HfPd9Ag2 in P4/mmm
functional: DFT-r2SCAN
mean Bader charge (Hf): 1.88 e
mean Bader charge (Pd): -0.24 e
mean Bader charge (Ag): 0.15 e

hexagonal Ca$_{6}$CuSb$_{2}$ in P$\bar{6}$2m
functional: r²SCAN+rVV10
elastic constant (C11): 71.0 GPa
elastic constant (C12): 22.9 GPa
elastic constant (C13): 22.0 GPa
elastic constant (C33): 62.8 GPa
elastic constant (C44): 29.0 GPa

Y4GaBi in C2/c
functional: DFT-r2SCAN
magnetisation: 0.18 T
spin polarisation at Fermi level: 34 %

orthorhombic Li$_{7}$OF$_{5}$ in Cmcm
functional: DFT-HSE06
calculated band gap: 6.28 eV

orthorhombic MgPtTe$_{2}$ in Immm
functional: r²SCAN+rVV10
nearest neighbours (Pt–Te): 2.67 Å
nearest neighbours (Mg–Te): 2.87 Å

rhombohedral Pb$_{2}$TbUS$_{6}$ in R3
functional: r²SCAN+rVV10
mean electron effective mass: 6.20 m_e

triclinic KMoH$_{2}$Br$_{8}$ in P$\bar{1}$
functional: r²SCAN+U+rVV10
electron density of states mass: 1.0 m_e
effective density of conduction states at 300 K: 2.6e+19 per cm³
distance to the next conduction band of its spin: 0.41 eV
distance to the conduction bottom of the other spin: 1.51 eV
hole mass: 1.4 m_e
hole density of states mass: 1.6 m_e

rhombohedral C$_{12}$H$_{24}$Br$_{2}$N$_{6}$S$_{3}$Zn in R3
functional: DFT-HSE06
calculated band gap: 5.32 eV

Ba2Sr3Si4 in P21/c
functional: DFT-r2SCAN
net magnetic moment: 0.20 μB/atom

rhombohedral Mg$_{2}$Pt$_{3}$As in R$\bar{3}$m
functional: DFT-r2SCAN
states at Fermi level with spin-orbit coupling: 0.36 per eV per atom

tetragonal Ba$_{2}$IrPtN in P4/mmm, 193Ir Mössbauer spectrum
functional: r²SCAN+rVV10
isomer shift against Ir metal (Ir): 2.17 mm/s

orthorhombic EuNb$_{2}$O$_{6}$ in Pnma
functional: r²SCAN+U
mean spins with what they induce (Eu): 6.99 μB

orthorhombic La$_{3}$PtSe$_{2}$ in Immm
functional: r²SCAN+rVV10
wavelength (dip in reflectance): 500 nm
reflectance (dip in reflectance): 19 %

orthorhombic Y$_{3}$Zn$_{9}$Si$_{2}$ in Immm
functional: DFT-r2SCAN
states at the Fermi level: 0.31 per eV per atom

C12H17PS in P1
functional: r²SCAN+rVV10 shifted to the HSE06 gap
refractive index at long wavelengths: 1.73
electronic permittivity: 3.01
refractive index at 589 nm: 1.77
birefringence at long wavelengths: 0.110
birefringence at 589 nm: 0.124
Abbe number: 29

hexagonal La$_{2}$MgAl$_{3}$ in P6$_{3}$/mmc
functional: DFT-r2SCAN
width of hyperbolic range: 0.00 eV
mean interband ε2 from 800 to 2500 nm: 45

orthorhombic YAu$_{7}$Zn$_{5}$ in Imm2
functional: DFT-r2SCAN
electrons per atom (filled shells, Y 4d): 2.3
band centre from the Fermi level (filled shells, Y 4d): -3.19 eV
electrons per atom (filled shells, Au 5d): 9.7
band centre from the Fermi level (filled shells, Au 5d): -4.86 eV
electrons per atom (filled shells, Zn 3d): 10
band centre from the Fermi level (filled shells, Zn 3d): -7.83 eV

orthorhombic CaNb$_{2}$S$_{4}$ in Pbcm
functional: DFT-r2SCAN
elastic constant (C11): 180 GPa
elastic constant (C12): 41.9 GPa
elastic constant (C13): 57.1 GPa
elastic constant (C22): 152 GPa
elastic constant (C23): 40.0 GPa
elastic constant (C33): 177 GPa

monoclinic Ca$_{6}$Au$_{2}$Sn$_{7}$ in C2/m
functional: DFT-r2SCAN
mean Bader basin volume (Ca): 15.7 Å³
mean Bader basin volume (Au): 28.0 Å³
mean Bader basin volume (Sn): 38.2 Å³

BiNpCl6 in R-3
functional: r²SCAN+rVV10 shifted to the HSE06 gap
refractive index at 589 nm (across c): 2.06
refractive index at 589 nm (along c): 2.13

Zr2PtAuAl2 in P-6m2
functional: DFT-r2SCAN
states at the Fermi level: 0.46 per eV per atom

BaSb3 in C2/m
functional: r²SCAN+rVV10
field gradient Vzz (Ba): 3.15 ×10²¹ V/m²
field gradient's asymmetry (Ba): 0.73
quadrupole coupling size (Ba): 18.0 MHz
highest NQR line (Ba): 9.75 MHz

tetragonal Ti$_{4}$FeIr$_{3}$ in I4/mmm
functional: DFT-r2SCAN
mean Bader basin volume (Ti): 9.1 Å³
mean Bader basin volume (Fe): 14.3 Å³
mean Bader basin volume (Ir): 22.0 Å³

Y3ScRu4 in P4/mmm
functional: DFT-r2SCAN
electrons per atom (filled shells, Y 4d): 2.1
band centre from the Fermi level (filled shells, Y 4d): -1.83 eV
electrons per atom (filled shells, Sc 3d): 1.7
band centre from the Fermi level (filled shells, Sc 3d): -1.67 eV
electrons per atom (filled shells, Ru 4d): 7.5
band centre from the Fermi level (filled shells, Ru 4d): -1.45 eV